## K5NaAu2O2 (I4/mmm)
PBEsol results
remark: doubtful: the cell and its end members may not have kept one structure
energy of mixing from K3AuO and Na3AuO in the Pm-3m structure: 2.665 meV/atom